Computed values

At the HSE level, the nitrogen interstitial (N$_{i}$) in m-HfO$_{2}$ (charge 0, spin 1/2, about C1 symmetry, nucleus: O with 3 Hf at 2.04 to 2.16 Å, 2.5 Å from the atom with the most spin) shows an oxygen-17 hyperfine interaction tensor eigenvalue closest to zero of -5.90 MHz, an intermediate-magnitude principal value of the ¹⁷O hyperfine tensor of -6.15 MHz, a largest-magnitude principal value of the ¹⁷O hyperfine tensor of -33.1 MHz and a core contribution to the ¹⁷O Fermi contact term of 7.34 MHz.

According to HSE, silicon-site carbon neighboring the copper interstitial (C$_{Si}$–Cu$_{i}$) in quartz (SiO$_{2}$) [#154] (charge 0, spin 1/2, about C2 symmetry, nucleus: O with 1 Si at 1.58 Å and 1 Cu at 1.78 Å, 1.78 Å from the atom with the most spin, mean of 2 alike) has an oxygen-17 hyperfine interaction tensor eigenvalue closest to zero of -18.3 MHz, an intermediate-magnitude principal value of the ¹⁷O hyperfine tensor of -19.1 MHz, a largest-magnitude principal value of the ¹⁷O hyperfine tensor of -57.6 MHz and a core contribution to the ¹⁷O Fermi contact term of 9.86 MHz.